{"formula": "substitutional Mo on the Al site near the interface of amorphous Al2O3 on monolayer MoS2", "case": "distance to interface 1 = 2.0 Å, in a-Al2O3, O coordination number 4", "xc": "HISS", "remark": "one site in one model; shallow levels aren't counted; includes a wider rearrangement of the stack; the defect moves or rebonds away from this site", "stable charge state with the Fermi level at the VBM of monolayer MoS2 [e]": 3, "equilibrium charge state (EF at the 1L-MoS2 CBM) [e]": 1}